According to DFT-PBEsol, an In-for-Ag substitution in Ti-Ag compound TiAg2 (P6/mmm) (1 in 18) has a near-Fermi-level density of states (DOS, window half-width ≈ 0.4 eV) of 0.703 states/eV per atom. At the DFT-r2SCAN level, O substituting for P (site 3 of 5) in TaNb7P8 (Cmm2) (6.25% O) shows a near-Fermi-level density of states (DOS, window half-width ≈ 0.4 eV) of 0.272 states/eV per atom. At the DFT-r2SCAN level, a Hf-for-Sc substitution in Ba-Sc-Au compound BaScAu (P4/nmm) (1 in 8) shows a near-Fermi-level density of states (DOS, window half-width ≈ 0.4 eV) of 1.219 states/eV per atom. At the v2-sregTM level, a Ni-for-Pd substitution (site 1 of 2) in Pd-Al compound Pd4Al (P213) (3.12% Ni) shows a near-Fermi-level density of states (DOS, window half-width ≈ 0.4 eV) of 0.710 states/eV per atom. At the r2SCAN+SOC level, a neutral B interstitial in LaPtAs (P63/mmc) (24-atom cell) shows a near-Fermi-level density of states (DOS, window half-width ≈ 0.4 eV) of 0.303 states/eV per atom. According to TM, Zr2AlC (zirconium aluminum carbide) (R-3m) has a near-Fermi-level density of states (DOS, window half-width ≈ 0.4 eV) of 0.398 states/eV per atom. At the DFT-PBEsol level, Ga substituting for Si (site 3 of 5) in Sn6GeSi5 (Pm) (1 in 10) shows a near-Fermi-level density of states (DOS, window half-width ≈ 0.4 eV) of 0.163 states/eV per atom. At the DFT-r2SCAN level, a neutral N vacancy (site 2 of 3) in In5AlN3As3 (Cm) (36-atom cell) shows a near-Fermi-level density of states (DOS, window half-width ≈ 0.4 eV) of 0.104 states/eV per atom. According to DFT (LDA), a neutral Au antisite on the Fe site in Sc-Fe-Au compound Sc2FeAu (P4/mmm) (32-atom cell) has a near-Fermi-level density of states (DOS, window half-width ≈ 0.4 eV) of 0.689 states/eV per atom. According to vdW-DF3-opt2, a Bi-for-Al substitution (site 1 of 2) in D022 niobium trialuminide (1 in 27) has a near-Fermi-level density of states (DOS, window half-width ≈ 0.4 eV) of 0.260 states/eV per atom. According to PBEsol+D3(BJ), Ba4CaInAl5 (P-6m2) has a near-Fermi-level density of states (DOS, window half-width ≈ 0.4 eV) of 0.622 states/eV per atom. According to rVV10, a S-for-Se substitution (site 5 of 5) in SnPt4Se10 (tin platinum selenide) (P-3m1) (10% S) has a near-Fermi-level density of states (DOS, window half-width ≈ 0.4 eV) of 0.253 states/eV per atom. According to DFT-HSE06, a Cu-for-Au substitution in Mg-Rh-Au compound Mg2RhAu (P4/mmm) (1 in 8) has a near-Fermi-level density of states (DOS, window half-width ≈ 0.4 eV) of 0.234 states/eV per atom. At the DFT-PBEsol level, a neutral Ru antisite on the Cu site in Ru-Ni-Cu compound Ru2NiCu (P4/mmm) (36-atom cell) shows a near-Fermi-level density of states (DOS, window half-width ≈ 0.4 eV) of 1.270 states/eV per atom. At the DFT (LDA) level, Ti7C3N4 (R-3m) shows a near-Fermi-level density of states (DOS, window half-width ≈ 0.4 eV) of 0.330 states/eV per atom. According to DFT-PBEsol, a Li-for-Si substitution in L21 Co2FeSi (1 in 8) has a near-Fermi-level density of states (DOS, window half-width ≈ 0.4 eV) of 0.853 states/eV per atom, a spin polarization around the Fermi energy of -54.41 %, a total spin moment per cell of 42.15 μB and a highest spin magnetic moment among all atomic sites of 2.760 μB. According to DFT-PBEsol, the La-Pt-Cu compound LaPtCu4 (F-43m) has a near-Fermi-level density of states (DOS, window half-width ≈ 0.4 eV) of 0.449 states/eV per atom. According to mTASK, the Sr-Mg-Rh compound SrMg2Rh2 (I4/mmm) has a near-Fermi-level density of states (DOS, window half-width ≈ 0.4 eV) of 0.393 states/eV per atom. At the DFT-HSE06 level, an Ag-for-Au substitution in Tm-Ni-Au compound TmNi4Au (F-43m) (1 in 4) (remark: doubtful: the cells may be in different spin or electronic states, so their differences needn't come from the stated change) shows a near-Fermi-level density of states (DOS, window half-width ≈ 0.4 eV) of 0.400 states/eV per atom, a spin polarization around the Fermi energy of -57.72 %, a total spin moment per cell of 14.02 μB and a highest spin magnetic moment among all atomic sites of 1.869 μB. According to DFT-PBEsol, Hf4Cu3AgGe8 (hafnium copper silver germanide) (I-42m) has a near-Fermi-level density of states (DOS, window half-width ≈ 0.4 eV) of 0.359 states/eV per atom and a HfCuGe2–HfAgGe2 mixing energy (P4/nmm endmembers as reference) of 13.45 meV per atom. According to mBEEF, a Fe-for-vanadium substitution in V2GaC (vanadium gallium carbide) (P63/mmc) (25% Fe) has a near-Fermi-level density of states (DOS, window half-width ≈ 0.4 eV) of 0.488 states/eV per atom, a spin polarization around the Fermi energy of -21.47 %, a total spin moment per cell of 1.774 μB and a highest spin magnetic moment among all atomic sites of 1.828 μB. At the DFT-PBEsol level, Ni5Si3 (nickel silicide) (P63/mcm) shows a near-Fermi-level density of states (DOS, window half-width ≈ 0.4 eV) of 0.370 states/eV per atom. At the DFT-HSE06 level, BaCuSi (P4/nmm) shows a near-Fermi-level density of states (DOS, window half-width ≈ 0.4 eV) of 0.431 states/eV per atom. At the DFT-HSE06 level, a neutral C vacancy (site 2 of 5) in Nb2Si3C5 (P3m1) (40-atom cell) shows a near-Fermi-level density of states (DOS, window half-width ≈ 0.4 eV) of 0.278 states/eV per atom. According to DFT-HSE06, a neutral Nb vacancy in K2NbCl6 (potassium hexachloroniobate(IV)) (P4/mnc) (36-atom cell) has a near-Fermi-level density of states (DOS, window half-width ≈ 0.4 eV) of 0.379 states/eV per atom. At the DFT-r2SCAN level, a neutral Au self-interstitial in La-Pt-Au compound La4Pt3Au (Pmm2) (32-atom cell) shows a near-Fermi-level density of states (DOS, window half-width ≈ 0.4 eV) of 0.695 states/eV per atom. At the DFT-HSE06 level, the Cr-Ni compound Cr2Ni13 (P-1) shows a near-Fermi-level density of states (DOS, window half-width ≈ 0.4 eV) of 0.822 states/eV per atom. According to r2SCAN+rVV10+SOC, Sn substituting for V (site 1 of 3) in HfZr3V3N7 (R3m) (16.7% Sn) has a near-Fermi-level density of states (DOS, window half-width ≈ 0.4 eV) of 0.443 states/eV per atom. According to DFT-HSE06, a Rh-for-Co substitution (site 1 of 2) in Ru-Co-Cu compound RuCo4Cu9 (P-6m2) (25% Rh) has a near-Fermi-level density of states (DOS, window half-width ≈ 0.4 eV) of 0.384 states/eV per atom, a spin polarization around the Fermi energy of -17.97 %, a total spin moment per cell of 6.825 μB and a highest spin magnetic moment among all atomic sites of 2.175 μB. At the r2SCAN+SOC level, a substitutional Hf dopant (14-fold site) in A15 chromium (1 in 32) shows a near-Fermi-level density of states (DOS, window half-width ≈ 0.4 eV) of 0.733 states/eV per atom. At the DFT-r2SCAN level, Pb substituting for V in A15 V3Ge (Pm-3n) (1 in 24) shows a near-Fermi-level density of states (DOS, window half-width ≈ 0.4 eV) of 0.855 states/eV per atom. At the DFT-r2SCAN level, a neutral Y vacancy in YRh2Zn3 (P6/mmm) (36-atom cell) shows a near-Fermi-level density of states (DOS, window half-width ≈ 0.4 eV) of 0.542 states/eV per atom.